Calculated properties

Ca3Ga2P4 (C2/c, #15), phosphorus self-interstitial (P_i)
functional: HSE06
remark: further charges may be stable
E(-1/+1) - E_VBM: 0.51 eV
E_CBM - E(-1/+1): 1.18 eV

ZnTe (F-43m), interstitial H
functional: r2SCAN+rVV10 with HSE06 band edges
E(-1/+1) - E_VBM: 1.02 eV
E_CBM - E(-1/+1): 1.30 eV